GAM predicts that BaCu₂O₃ (space group #65) has a density of states within about 0.2 eV of the Fermi level of 0.321 states/eV per atom.
BEEF-vdW predicts that V₃SeS (space group #63) (remark: doubtful) has a density of states within about 0.2 eV of the Fermi level of 0.697 states/eV per atom.
r²SCAN+D3(BJ) gives NbSnS₂Se₂ (space group #164) ((0001) plane strained biaxially by +1%, remaining dimensions unchanged) a density of states within about 0.2 eV of the Fermi level of 0.372 states/eV per atom, an energy relative to the unstrained cell of 2.265 meV/atom and a mean in-plane stress, positive in tension of 1.700 GPa.
r²SCAN+rVV10 gives TiMnTe₄ (space group #164) a density of states within about 0.2 eV of the Fermi level of 0.491 states/eV per atom, a spin polarisation near the Fermi level of 54.44 % and a largest spin moment on one atom of 3.558 μB.
AM05 gives LaZn₂GaAl (space group #44) (ε_biax = -0.5% in the (001) plane) a density of states within about 0.2 eV of the Fermi level of 0.284 states/eV per atom.
WC gives alpha-Sn (space group Fd-3m) a density of states within about 0.2 eV of the Fermi level of 0.081 states/eV per atom.
r²SCAN+rVV10 predicts that Sr₂Pt₃CuSn₄ (space group #115) has a density of states within about 0.2 eV of the Fermi level of 0.408 states/eV per atom.
DFT (r2SCAN) gives Ge₂PbC₂ (space group #46) (using the Ge₂SnC₂ cell parameters) a density of states within about 0.2 eV of the Fermi level of 0.339 states/eV per atom.
DFT-PBEsol gives La2FeRu2Ni (space group C2/m) a density of states within about 0.2 eV of the Fermi level of 1.025 states/eV per atom, a spin polarisation near the Fermi level of -23.96 % and a largest spin moment on one atom of 2.289 μB.
r²SCAN+SOC gives BaLa₂Ir (space group #166) a density of states within about 0.2 eV of the Fermi level of 0.894 states/eV per atom.
DFT (r2SCAN) predicts that L21 TiCo₂Al has a density of states within about 0.2 eV of the Fermi level of 0.294 states/eV per atom, a mean Fermi velocity of 4.629 10⁵ m/s, a spin polarisation near the Fermi level of 98.97 %, a shear modulus (Hill average) of 115.5 GPa, a Young's modulus (Hill average) of 287.2 GPa and an elastic constant C11 of 307.1 GPa.
hybrid DFT (HSE06) predicts that Cs2Cu2CrTe4 (space group C2/m) has a density of states within about 0.2 eV of the Fermi level of 0.240 states/eV per atom, a spin polarisation near the Fermi level of 11.24 % and a largest spin moment on one atom of 3.479 μB.
DFT-PBEsol predicts that Mg₄La₂PtLi (space group #38) has a density of states within about 0.2 eV of the Fermi level of 0.617 states/eV per atom, a shear modulus (Hill average) of 22.07 GPa, a Young's modulus (Hill average) of 57.18 GPa, a Poisson's ratio (Hill average) of 0.295, a longitudinal speed of sound in a polycrystal of 3.889 km/s and a transverse speed of sound in a polycrystal of 2.095 km/s.
DFT (LDA) predicts that Na₂Zn₂GeSn (space group #187) has a density of states within about 0.2 eV of the Fermi level of 0.278 states/eV per atom.
DFT-PBEsol predicts that V3PbC (space group Cmcm) has a density of states within about 0.2 eV of the Fermi level of 0.732 states/eV per atom.
DFT-PBEsol gives Y2Pt4ZnGa3 (space group P-4m2) a density of states within about 0.2 eV of the Fermi level of 0.428 states/eV per atom.
DFT (r2SCAN) gives Co2NiIn3 (space group P4/mmm) a density of states within about 0.2 eV of the Fermi level of 0.504 states/eV per atom, a spin polarisation near the Fermi level of -20.20 % and a largest spin moment on one atom of 1.080 μB.
DFT (r2SCAN) predicts that Li₇Al₃ (space group #12) (using the Ag₇Al₃ cell parameters) (remark: doubtful) has a density of states within about 0.2 eV of the Fermi level of 0.357 states/eV per atom.
MVS predicts that delta-AuSn (space group #194) ((0001) plane strained biaxially by +2%, remaining dimensions unchanged) has a density of states within about 0.2 eV of the Fermi level of 0.328 states/eV per atom and a mean Fermi velocity of 12.16 10⁵ m/s.
DFT (LDA) predicts that NaCl-type YTe has a density of states within about 0.2 eV of the Fermi level of 0.521 states/eV per atom and a mean Fermi velocity of 8.496 10⁵ m/s.
DFT (r2SCAN) gives SrHg5P4 (space group P-3m1) a density of states within about 0.2 eV of the Fermi level of 0.235 states/eV per atom.
BEEF-vdW predicts that Ti₂PdNiSi₄ (space group #6) (-1.2% axial strain in the [010] direction) has a density of states within about 0.2 eV of the Fermi level of 0.419 states/eV per atom, an energy relative to the unstrained cell of 0.732 meV/atom and a uniaxial stress, positive in tension of -1.272 GPa.
DFT (r2SCAN) predicts that PtAg₃Cu₄ (space group #25) (ε_biax = -0.75% in the (010) plane) has a density of states within about 0.2 eV of the Fermi level of 0.233 states/eV per atom, an energy relative to the unstrained cell of 0.871 meV/atom and a mean in-plane stress, positive in tension of -1.275 GPa.
DFT (r2SCAN) predicts that HfTi₅Sn₂O (space group #8) has a density of states within about 0.2 eV of the Fermi level of 0.821 states/eV per atom.
DFT-PBEsol predicts that Sn₂SiGe₂ (space group #160) ((0001) plane strained biaxially by +2.4%, remaining dimensions unchanged) has a density of states within about 0.2 eV of the Fermi level of 0.098 states/eV per atom, an energy relative to the unstrained cell of 11.44 meV/atom and a mean in-plane stress, positive in tension of 2.835 GPa.
DFT (r2SCAN) gives Hf2VRu (space group P4/mmm) (remark: not the ground state) a density of states within about 0.2 eV of the Fermi level of 0.527 states/eV per atom, a mean Fermi velocity of 3.117 10⁵ m/s, a spin polarisation near the Fermi level of -61.24 %, a shear modulus (Hill average) of 82.32 GPa, a Young's modulus (Hill average) of 210.3 GPa and an elastic constant C11 of 299.5 GPa.
AM05 predicts that Ta3Ru (space group P4/mmm) has a density of states within about 0.2 eV of the Fermi level of 0.437 states/eV per atom and a mean Fermi velocity of 5.571 10⁵ m/s.
vdW-DF predicts that Sc₃Ni₄Zn₂ (space group #12) has a density of states within about 0.2 eV of the Fermi level of 0.617 states/eV per atom.
optB88-vdW predicts that PtLi₇ (space group #225) has a density of states within about 0.2 eV of the Fermi level of 0.355 states/eV per atom.
DFT (LDA) gives Ag₅Cu₃ (space group #107) a density of states within about 0.2 eV of the Fermi level of 0.259 states/eV per atom.
r²SCAN+SOC gives CeIrAl₄Ga₂ (space group #123) a density of states within about 0.2 eV of the Fermi level of 0.833 states/eV per atom.
HSE12s predicts that cubic perovskite BaBiO₃ (at p = 2 GPa) has a density of states within about 0.2 eV of the Fermi level of 0.118 states/eV per atom.